Simulation summary

PbSnSe2 (lead tin selenide) (P4/nmm) was studied in DFT-LDA (remark: doubtful: it includes the strain energy of another functional's geometry), where its energy of formation equals -0.4 eV/atom.

Within DFT-LDA, La4SnSb2 (lanthanum tin antimonide) (I-42d) is found to have a density of states within about 0.4 eV of the Fermi level of 0.838 states/eV per atom.

Within r2SCAN meta-GGA, ordered CoSn0.5Ge0.5 (P2_1/c) is found to have a lattice constant a of 6.914 Å, a lattice constant b of 6.298 Å, a lattice constant c of 5.352 Å, a density of 8.813 g/cm³, a mean distance to the nearest neighbour of 2.382 Å and a β of the conventional cell of 90.15 °.

P substituting for S (next to 3 Ca and 3 Sb) in Ca3Sb2S4Te2 (R-3m) (1 in 16) was studied in r2SCAN+D3(BJ), where its lattice constant a equals 4.065 Å, its lattice constant c equals 59.94 Å, its mean distance from the doped site to its 6 nearest neighbours equals 2.873 Å and its change in volume per atom equals -0.474 %.

Within DFT (PBEsol), a neutral vacancy on the H sublattice (V(H)) in BaHSI (P6_3mc) (vs. pure elements, 32 atoms/cell) is found to have a defect formation energy of 1.7 eV.

Within DFT (PBEsol), the (100) surface of BeZn2SSe2 (Imm2) (5.7 Å film) is found to have an electron affinity of 4.0 eV.

Pt at the Pd position (Pt(Pd)) (site 1 of 2) in D022 Pd3In (site fraction 1/24) was studied in PET-OMat-S (machine-learned potential), where its substitution energy equals 0.2 eV.

Within r2SCAN meta-GGA, neutral antisite Te on the I sublattice (Te(I)) in a sheet of CoTeI (supercell of 36 atoms) is found to have a height between the outermost atoms of 5.934 Å, a mean outward shift of the defect site's first shell of neighbours of -0.022 Å and a largest shift of a host atom of 0.027 Å.

Within HSE06 hybrid DFT, a slab cut parallel to the (001) plane of intermetallic AuAg4 (approximately 10 Å thick, {100} in cubic notation, with copper replacing the outermost silver) is found to have a calculated band gap of 0.0 eV.

intermetallic Mn3FeCo10 (Pm) was studied in DFT (PBEsol), where its volume equals 10 Å³/atom.

the (10-10) intermetallic Sr2PtIn6 surface (P-3m1) (film thickness 17.1 Å) was studied in HSEsol (remark: doubtful: it includes the strain energy of another functional's geometry), where its surface energy equals 0.6 J/m2.

Within r2SCAN meta-GGA, Sb at the Si position (Sb(Si)) (4-fold site) in Mo2CoNiSi2 (molybdenum cobalt nickel silicide) (R3m) (site fraction 1/8) is found to have a lattice constant a of 3.896 Å, a lattice constant c of 19.85 Å, a mean distance from the doped site to its 4 nearest neighbours of 2.495 Å and a change in volume per atom of 2.872 %.

Within DFT (PBEsol), a slab cut parallel to the (100) plane of ZrS (zirconium sulfide) (approximately 9 Å thick) is found to have a density of states within about 0.2 eV of the Fermi level of 0.655 states/eV per atom.

Within HSE06 hybrid DFT, the (010) surface of Mg2HgSe3 (Cc) (19.1 Å film) is found to have an electron affinity of 4.2 eV.

Within HSE06 hybrid DFT, the (010) intermetallic MnFe2Ga surface (Immm) (film thickness 4.0 Å) (remark: doubtful: it includes the strain energy of another functional's geometry) is found to have a surface energy of 1.3 J/m2.

A neutral Pd vacancy (site 4 of 5) in Mn3Pd12Sb (P4/mmm) (32-atom cell) was studied in DFT (PBEsol), where its density of states within about 0.4 eV of the Fermi level equals 0.789 states/eV per atom, its spin polarisation near the Fermi level equals 14.53 %, its net spin moment of the cell equals 26.79 μB and its largest spin moment on one atom equals 4.000 μB.

Ca3MgMo4O16 (C2) was studied in r2SCAN meta-GGA (remark: doubtful), where its hole mass (harmonic mean over directions) equals 3.734 m_e.

Within AM05, Mo at the Sn position (Mo(Sn)) in pyrite-type SnO2 (doped with 12.5% molybdenum) (remark: doubtful: the moment doesn't fit the electron count, so bands are partly filled on this k-mesh) is found to have a net spin moment of the cell of 1.531 μB and a largest spin moment on one atom of 1.076 μB.

The (100) face of Sr2As (strontium arsenide) (I4/mmm) (film thickness 4.8 Å) was studied in DFT (PBEsol), where its surface energy equals 0.3 J/m2.

the (100) intermetallic TiPd7 surface (I4/mmm) (film thickness 7.7 Å) was studied in DFT (PBEsol), where its density of states within about 0.2 eV of the Fermi level equals 0.851 states/eV per atom.

Within rMS-RPBEl, Bi at the Sc position (Bi(Sc)) in CrB-type ScSi (doped with 25% bismuth) is found to have a density of states within about 0.4 eV of the Fermi level of 0.479 states/eV per atom.

A neutral vacancy on the Sr sublattice (V(Sr)) in Sr2TiGaO6 (strontium titanium gallium oxide) (Fm-3m) (supercell of 30 atoms) was studied in HSE12s, where its density of states within about 0.4 eV of the Fermi level equals 0.540 states/eV per atom.

Zr substituting for Nb in Sr2AlNbO6 (Fm-3m) (1 in 4) was studied in DFT (PBEsol) (remark: doubtful), where its net spin moment of the cell equals 0.299 μB and its largest spin moment on one atom equals 0.026 μB.

Neutral antisite Ga on the P sublattice (Ga(P)) (site 7 of 7) in In3Ga4P7 (indium gallium phosphide) (R3m) (supercell of 42 atoms) was studied in HSE06 hybrid DFT (remark: doubtful), where its calculated widest gap near the Fermi level equals 0.869 eV.